Simulation summary

At the DFT-r2SCAN level, tin diffusing by the vacancy mechanism in Ti5Si3 (pentatitanium trisilicide) (space group P63/mcm) (replacing titanium, with a titanium-site vacancy as its partner) shows a magnetic moment of Sn (at the transition state) of 0.0 μB, a relaxation volume (at the transition state) of 7.6 Å³, a shortest Sn-Si distance (at the transition state) of 2.62 Å and a shortest Sn-Ti distance (at the transition state) of 2.76 Å.